Computed values

| Compound | Symmetry | Case | Functional | Remark | Result |
|---|---|---|---|---|---|
| CaMg5Ga2 | Immm | (100) slab, t_film = 10.1 Å | r2SCAN+SOC | doubtful | density of states within about 0.2 eV of the Fermi energy 0.379 states/eV per atom |
| GdZnPO | R-3m | (11-20) slab, t_film = 3.9 Å | PBEsol+SOC | - | net magnetization 1.7 μB per atom |
| Sb6S4Te5 | - | neutral Te-on-S antisite (site 1 of 4) in a sheet, 30-atom cell | hybrid DFT (HSE06) | doubtful | electron affinity 4.0 eV |
| β-Co | - | (111) slab, t_film = 8.0 Å | DFT (PBEsol) | doubtful | spin-orbit-induced magnetic anisotropy energy (positive for an easy axis) 0.055 meV/atom; areal magnetocrystalline anisotropy energy density of the film (easy axis positive) 0.682 mJ/m² |